Computed values

crystal; space group; theory; remark; result
Ca3Au3Ga2; Cmcm; r2SCAN; -; "mean Bader effective charge QB of Ca 1.41 e; mean Bader effective charge QB of Au -1.41 e; mean Bader effective charge QB of Ga 0.00 e"
Mg2RhIrSn4; Amm2; r2SCAN; -; "CIELAB lightness 77; a* (CIELAB colour) 0.00; b* 3; C*ab 3"
Ag7ZnGa2Sn2; Cmmm, no. 65; r2SCAN; -; DOS at EF with SOC 0.33 per eV per atom
CoNi2CuAl4; R-3m, no. 166; r2SCAN; metallic, and in good metals electrons carry most of the heat; "Pugh's ductility index (B/G) 1.73; longitudinal sound velocity 6.91 km s⁻¹; shear sound velocity 3.95 km s⁻¹; mean sound velocity vm 4.39 km s⁻¹; θD 571 K; minimum lattice thermal conductivity 1.6 W/mK"